Computed values

Within transition-state theory on optB88-vdW//r2SCAN+rVV10 (no better than guessing on published processes), the initial uptake of Mo(C6H6)2 after the inhibitor bis(dimethylamino)dimethylsilane (100 Pa; a layer with a one-molecule gap in each cell wherever it stays) on bare TiN(100) vs. amorphous SiO₂ (4.1 OH nm⁻²) (partial pressure of the precursor: 10 Pa) (remark: r2SCAN+rVV10 missed its lab check on sticking probabilities; first steps on ideal surfaces, not a film's selectivity; one patch of a glass that a learned potential made; the limits are for a further step that takes 1 s or no time; the slab has a lower form; this approach missed its lab check on selectivity; uptake on SiO2 is rough; uptake on TiN(100) is rough) is found to have a lower limit of log10(uptake rate on TiN(100) / uptake rate on SiO₂) at 350 °C of 5.5 and an upper end of the estimated range of log10 of the TiN(100)-to-SiO₂ uptake rate ratio at 350 °C of 7.0.